DFT results

| Formula | Symmetry | System | Method | Remark | Result | measured |
|---|---|---|---|---|---|---|
| Al2O2(TeO3) | P-1 | - | r2SCAN, of the electrons alone, at long wavelengths | - | n$_{max}$ − n$_{min}$ 0.061; refractive index n 1.923 | - |
| rhombohedral ordered MgSe$_{0.2}$S$_{0.8}$ | R3m | - | an optimally tuned hybrid (PBE-based) | - | optimally tuned α$_{SR}$ 38.3 %; mean-square spread of the Wannier orbital chosen for optimal tuning 2.24 Å² | - |
| Sc3SbTe | Pnma | - | DFT-PBEsol | - | bulk elastic modulus 76 GPa | - |
| (10-13) hexagonal C$_3$Mo$_2$Tc$_2$ surface | P6$_3$/mmc | - | DFT (r2SCAN) | - | surface energy 3.32 J/m² | - |
| trigonal Au$_2$CaO$_8$Zr$_3$ | P-3m1 | - | DFT (r2SCAN) | - | cell volume per atom 13.6 A^3/atom | - |
| orthorhombic RuSTe | Pbca | - | r2SCAN+rVV10 | - | magnetic moment per atom 0.00 μB/atom | - |
| Hf2Ge2AsTe | P4mm | - | DFT (r2SCAN) | - | ρ 9.83 g cm⁻³; energy above the lowest-energy combination of other phases 50 meV per atom; cohesive energy per atom 4.98 eV atom⁻¹; total DOS at the Fermi energy 0.27 per eV per atom | - |
| tetragonal AlFe$_2$W$_8$ | I4/mmm | - | DFT (r2SCAN) | - | largest atomic magnetic moment 2.57 Bohr magnetons; μ_0M_s 0.00 T; abs(P(E$_F$)) 0.00 %; E(lowest non-FM order) − E(FM) -207 meV per magnetic atom | - |
| cubic OsSi | Pm-3m | - | DFT (r2SCAN) | - | energy above the lowest-energy combination of other phases 27 meV per atom; total DOS at the Fermi energy 0.13 per eV per atom | - |
| tetragonal Ba$_3$Fe$_2$O$_7$ | I4/mmm | - | r2SCAN+U | - | ΔH$_f$ -2.32 eV atom⁻¹ | - |
| chalcopyrite-type BeP$_2$Si | - | compare: mixture | LDA against the same mixture | - | ΔE$_{LDA}$ vs. competing-phase mixture -133 meV per atom | - |
| BiSiAsO5 | P-1 | - | G0W0@r2SCAN | - | theoretical minimum direct gap minus fundamental gap from G0W0, excluding exciton binding 0.03 eV | - |
| (0001) hexagonal Dy$_2$O$_3$ surface | - | - | DFT (r2SCAN) | - | E$_{ads}$ (H$_2$O, metal/metalloid ion site) -0.68 eV; E$_{ads}$ (NH$_3$, metal/metalloid ion site) -0.68 eV; H$_2$O adsorption energy minus NH$_3$ adsorption energy on a metal/metalloid cation 0.00 eV | - |
| triclinic H$_{31}$I$_8$LiN$_8$O$_{32}$ | P1 | - | HSE06+D3 | - | cell volume per atom 11.3 A^3/atom | - |
| Li2AgAlAs2 | P42/nnm | - | r2SCAN+rVV10 | - | ΔH$_f$ -0.41 eV atom⁻¹ | - |
| (012) orthorhombic CoSTe surface | Pca2$_1$ | slab: large | RPBE | - | RPBE-calculated adsorption energy E$_{ads}$ for COOH -0.03 eV; RPBE-calculated adsorption energy E$_{ads}$ for HCOO -0.07 eV; difference in adsorption energies ΔΔE_ads(COOH − HCOO) at the RPBE level 0.04 eV | - |
| orthorhombic Ba$_3$Sb$_3$Sc | Cmce | - | r2SCAN+rVV10 | - | cell volume per atom 40.5 A^3/atom | - |
| Li₂Al₂SeS₃ | C2 | - | DFT (r2SCAN) | - | ρ 2.45 g cm⁻³; energy above the lowest-energy combination of other phases 5 meV per atom; cohesive energy per atom 4.13 eV atom⁻¹ | - |
| (111) triclinic CrN$_{17}$O$_7$Zr$_{15}$ surface | P1 | - | DFT (r2SCAN) | may be polar | surface energy 1.37 J/m² | - |
| cubic Ba$_2$K$_2$Te$_3$ | P2$_1$3 | - | hybrid DFT (HSE06) | - | theoretical min. direct gap 3.39 eV | - |
| triclinic Bi$_8$O$_{48}$RhSc$_7$Sr$_{16}$ | P-1 | - | r2SCANh | - | cell volume per atom 13.6 A^3/atom | - |
| rhombohedral Mg$_2$O$_4$Si | R-3 | - | DFT (r2SCAN) | - | ΔH$_f$ -3.04 eV atom⁻¹ | Mg2O4Si (forsterite, Pnma): formation enthalpy = -2177 kJ/mol (298.15 K) |
| trigonal AuC$_2$V$_3$ | P-3m1 | spin-paired calculation | DFT (r2SCAN) | - | cell volume per atom 11.3 A^3/atom | - |
| KAc2SbTe2 | P-3m1 | - | r2SCAN+rVV10 | - | magnetic moment per atom 0.00 μB/atom | - |
| cubic BaO$_6$Ta$_2$ | Fm-3m | - | hybrid DFT (HSE06) | - | theoretical E$_{gap}$ 3.43 eV | BaO6Ta2 (orthorhombic): band gap = 4.1 eV |
| (110) triclinic CuPd(HCO$_3$)(NO$_3$)$_3$ surface | P-1 | - | r2SCAN+U+rVV10 | may be polar | surface energy 0.47 J/m² | - |
| monoclinic CdO$_2$Rb$_2$ | C2/c | - | DFT (r2SCAN) | - | modulus of elasticity in shear 12 GPa; E 34 GPa | - |
| monoclinic Ag$_{24}$LaPd$_{11}$ | Cm | - | DFT (r2SCAN) | - | magnetic moment per atom 0.00 μB/atom | - |
| triclinic AgAl$_{23}$Sn$_{12}$Te$_{12}$ | P1 | - | HSEsol | - | theoretical min. direct gap 1.01 eV; theoretical band gap with SOC 0.85 eV; energy above the lowest-energy combination of other phases 117 meV per atom | - |
| BeGaAlGeN4 | I-4 | - | DFT (r2SCAN) | - | bulk elastic modulus 205 GPa | - |
| monoclinic O$_8$Si$_3$Sr$_2$ | P2$_1$/c | - | DFT (r2SCAN) | - | cell volume per atom 14.4 A^3/atom | - |
| triclinic ordered ErW$_{0.125}$Mo$_{0.875}$O$_3$ | P-1 | - | r2SCAN+U | - | ρ 8.81 g cm⁻³; energy above the lowest-energy combination of other phases 34 meV per atom | - |